Computed values

ωB97M-V/C-PCM//B3LYP-D4 run on hydrolysis of the Si–C bond in Si(OH)₃-CH₂SiH₃ (a cluster model of SiC or SiCO) by water in aqueous solution, 1 further explicit water, in pure water, direct path with no adduct (remark: this method missed its lab check; the change with temperature is unreliable) finished: log10 k (Eyring, per bond, k in s⁻¹, 80 °C, pure water) = -17.5, log10 k (Eyring, per bond, k in s⁻¹, 160 °C, pure water) = -13.2
HSE06 on r2SCAN+rVV10 geometries run on planar-constrained hexagonal h-GaN with 4.17% of the cations replaced by Ca and 2.08% by Ta, zero pressure, one Ga₄₅Ca₂TaN₄₈ SQS (remark: not checked against measurements) finished: energy relative to the wurtzite phase = 428.6 meV per formula unit
rev-vdW-DF2 run on the reaction CH3CH2C(O)CHCCHCHCH* → CH3CHC(O)CHCCHCHCH* + H* on Ru(0001) (remark: this method missed its lab check) finished: Ea from the adsorbed reactant = 0.18 eV
transition-state theory on r2SCAN+rVV10 run on non-crystalline Al₂O₃ with 7.2 surface OH groups per square nanometer, H2O adsorbed on a full inhibitor layer of acetic acid (bound by AcOH + OH* → C2H3O2* + H2O; 5.4 per nm²), at a gas pressure of 10 Pa, in a 1.11 nm² simulation cell (remark: this method missed its lab check on layers' densities and losses; one patch of a glass that a learned potential made; the slab has a lower form) finished: log10 θ_mol,eq (fractional, non-reactive) at 250 °C = -3.3